DFT results

crystal & space group & functional & density [g/cc] & energy above the convex hull of competing phases [meV/atom] & cohesion energy [eV/atom] \\
\hline
Ba2Bi2OSe4 & P21/m & DFT (r2SCAN) & 5.98 & 15 & 3.90 \\